intermetallic Lu2IrIn (Fm-3m)
functional: r2SCAN+rVV10
mass density: 13.02 g/cm3
energy relative to the most stable decomposition products: 129 meV per atom
cohesive energy: 5.54 eV atom⁻¹
electronic DOS g(E_F): 0.45 per eV per atom

Bi2Re2O7 (bismuth rhenium oxide) (Fd-3m)
functional: r²SCAN
mass density: 10.43 g/cm3
energy relative to the most stable decomposition products: 111 meV per atom
cohesive energy: 5.00 eV atom⁻¹

Sr6Ni5O15 (R-3)
functional: r2SCAN+U
mass density: 5.45 g/cm3
energy relative to the most stable decomposition products: 5 meV per atom

TlSbSe2 (P2_1/m)
functional: r2SCAN+rVV10
mass density: 7.14 g/cm3
energy relative to the most stable decomposition products: -22 meV per atom
cohesive energy: 3.01 eV atom⁻¹

Hf4TiSn3O16 (hafnium titanium tin oxide) (Immm)
functional: r²SCAN
mass density: 7.83 g/cm3
energy relative to the most stable decomposition products: 43 meV per atom
cohesive energy: 6.53 eV atom⁻¹

intermetallic Ti6Os5Cd (P4/mmm)
functional: r²SCAN
mass density: 12.27 g/cm3
energy relative to the most stable decomposition products: 27 meV per atom
cohesive energy: 6.47 eV atom⁻¹
electronic DOS g(E_F): 0.37 per eV per atom

CaCo2O4 (calcium cobalt oxide) (P2_1/m)
functional: r²SCAN
mass density: 4.94 g/cm3
energy relative to the most stable decomposition products: -38 meV per atom
cohesive energy: 5.22 eV atom⁻¹

intermetallic DyMgSn (I4/mmm)
functional: r²SCAN
mass density: 6.67 g/cm3
energy relative to the most stable decomposition products: -65 meV per atom
electronic DOS g(E_F): 0.33 per eV per atom